Calculated properties

Calculations on Cs2HgSnSe4 [I-4] with HSE06 yield a density of 5.032 g/cm³, an avg. NN distance r_NN of 2.841 angstrom, a cell length a of 8.055 angstrom, a lattice parameter c of 9.166 angstrom and an avg. NN distance at the Sn site (4 neighbors) of 2.544 angstrom.
With r²SCAN, we obtain for ScAgZnAl [F-43m] (+1% biaxial strain in the (001) plane) a density of 5.994 g/cm³, an avg. NN distance r_NN of 2.805 angstrom, a shortest Zn–X distance (X in the first shell) of 2.805 angstrom, a longest Zn bond length in the first coordination shell of 2.805 angstrom and a strain component in the direction normal to (001) of -1.479 %.
Calculations on Al₂In₂STe₅ [#8] with r²SCAN+D3(BJ) yield a density of 5.026 g/cm³, an avg. NN distance r_NN of 2.606 angstrom, a cell length a of 14.12 angstrom, a b of 4.066 angstrom, a lattice parameter c of 11.10 angstrom and an angle β between the conventional lattice vectors a and c of 98.48 °.
Calculations on Al₄MoPt₂Rh [#99] with r²SCAN yield a density of 10.16 g/cm³, an avg. NN distance r_NN of 2.623 angstrom, a cell length a of 3.067 angstrom, a lattice parameter c of 12.11 angstrom and an avg. NN distance at the Mo site (8 neighbors) of 2.699 angstrom.
With r²SCAN, we obtain for AsB₃InN₃ [#160] a density of 5.382 g/cm³, an avg. NN distance r_NN of 1.617 angstrom, a cell length a of 3.053 angstrom, a lattice parameter c of 30.30 angstrom and an avg. NN distance at the In site (3 neighbors) of 2.063 angstrom.
Calculations on LaNaOSe [#129] with r²SCAN yield a density of 5.012 g/cm³, an avg. NN distance r_NN of 2.616 angstrom, a cell length a of 4.186 angstrom, a lattice parameter c of 9.716 angstrom and an avg. NN distance at the Na site (8 neighbors) of 2.897 angstrom.
Calculations on Br₁₂CsPb₄Rb₃ [#6] with r²SCAN yield a density of 4.929 g/cm³, an avg. NN distance r_NN of 3.096 angstrom, a cell length a of 9.639 angstrom, a b of 4.591 angstrom, a lattice parameter c of 16.57 angstrom and an angle β between the conventional lattice vectors a and c of 90.14 °.
Calculations on Nb₂TaTi [#225] with PBEsol yield a density of 10.00 g/cm³, an avg. NN distance r_NN of 2.817 angstrom, a cell length a of 6.506 angstrom and an avg. NN distance at the Nb site (8 neighbors) of 2.817 angstrom.